DFT results

Calculations on a surface O atom (bonded to Si, and to Nb of the adsorbate; level with the adsorbate-free surface's top heavy atom; one of 2 alike) beside the adsorbed product of the step O-H* + O-NbCl4* → (O)2NbCl3* + HCl (earlier: NbCl5 binds at O-H and loses Cl as HCl) on amorphous SiO2 bearing 4.1 OH groups per square nanometer (coverage 0.69 per nm²) with r²SCAN ΔSCF on r²SCAN+rVV10 geometries (remark: its lab check passed, but had no case like this; one small patch, and a learned potential made the glass; the surface is metastable, as it has a lower form; the product may have lower forms) yield a binding energy E_b of the oxygen 1s level with respect to the vacuum level of the surface without adsorbates (calibrated to one measured line) of 537.52 eV, a binding energy offset of the oxygen 1s photoemission peak from the substrate's own peak of -0.69 eV, an O 1s BE shift from the substrate line (initial-state part only) of 0.23 eV and a final-state relaxation term in BE(O 1s) − BE(substrate O 1s) of -0.92 eV.
With LAK on r²SCAN geometries, we obtain for an O atom (bonded to 2 In and 2 Ga; 3.17 Å from the defect) at interstitial H (charge -1; as a hydroxyl; nearest metals Ga at 2.5 Å, Zn at 2.5 Å, Zn at 2.6 Å, Ga at 2.7 Å and In at 2.9 Å) in In-Ga-Zn oxide (amorphous, 1:3:2 metal atomic ratio) (remark: such values missed their lab check; a learned potential made the glass; metals trap two of the electrons, and in HSE06 such forms are almost never as stable as charge +1; includes a lasting rearrangement of the glass) a ¹⁷O QCC (C_Q) of -3.03 MHz.